First-principles data

Task: estimate the SevenNet-l3i5 (machine-learned potential) result for LiCu8 in I4/mmm.
Answer: C44 62.58 GPa, isotropic Poisson ratio (VRH) 0.360, longitudinal wave speed cL in a polycrystal 4.847 km/s, transverse elastic wave velocity in the polycrystal 2.268 km/s and Debye temperature ΘD from the average sound velocity 333.4 K

Task: estimate the LDA result for PuSi3 in Pm-3m (remark: not the ground state).
Answer: C44 99.40 GPa, max. atomic spin moment ms 3.869 μ_B, isotropic Poisson ratio (VRH) 0.179, longitudinal wave speed cL in a polycrystal 5.253 km/s, transverse elastic wave velocity in the polycrystal 3.283 km/s and Debye temperature ΘD from the average sound velocity 432.2 K

Task: estimate the MACE-MPA-0 (machine-learned potential) result for MnFe4Co2Pd in I4/mmm.
Answer: C44 132.7 GPa, isotropic Poisson ratio (VRH) 0.341, longitudinal wave speed cL in a polycrystal 5.355 km/s, transverse elastic wave velocity in the polycrystal 2.631 km/s and Debye temperature ΘD from the average sound velocity 381.3 K

Task: estimate the PET-OMat-S (machine-learned potential) result for In2Al6As7Bi in P3m1.
Answer: C44 24.35 GPa, isotropic Poisson ratio (VRH) 0.287, longitudinal wave speed cL in a polycrystal 4.591 km/s, transverse elastic wave velocity in the polycrystal 2.510 km/s and Debye temperature ΘD from the average sound velocity 281.6 K

Task: estimate the PET-MAD-S 1.6 (machine-learned potential) result for Nb4Pt5Pd in P4/mmm.
Answer: C44 112.8 GPa, isotropic Poisson ratio (VRH) 0.294, longitudinal wave speed cL in a polycrystal 4.716 km/s, transverse elastic wave velocity in the polycrystal 2.546 km/s and Debye temperature ΘD from the average sound velocity 335.4 K

Task: estimate the SevenNet-0 (machine-learned potential) result for Ba4Co2AuZn in P-6m2.
Answer: C44 1.72 GPa, isotropic Poisson ratio (VRH) 0.373, longitudinal wave speed cL in a polycrystal 1.700 km/s, transverse elastic wave velocity in the polycrystal 0.766 km/s and Debye temperature ΘD from the average sound velocity 75.61 K

Task: estimate the PET-MAD-S 1.6 (machine-learned potential) result for BaSbTe2F in P4/mmm.
Answer: C44 13.43 GPa, isotropic Poisson ratio (VRH) 0.286, longitudinal wave speed cL in a polycrystal 3.730 km/s, transverse elastic wave velocity in the polycrystal 2.041 km/s and Debye temperature ΘD from the average sound velocity 214.8 K

Q: What does LDA give for InAt in Fm-3m?
A: The C44 is 3.48 GPa, the isotropic Poisson ratio (VRH) is 0.311, the longitudinal wave speed cL in a polycrystal is 2.209 km/s, the transverse elastic wave velocity in the polycrystal is 1.156 km/s and the Debye temperature ΘD from the average sound velocity is 112.9 K.